{"formula": "L12 TiCo3", "sg": "Pm-3m", "xc": "DFT (PBEsol)", "theoretical band gap [eV]": 0.00}